DFT results

STi2Y in R3m, #160 | HSE06 hybrid DFT | V/N: 20.2 Å^3/atom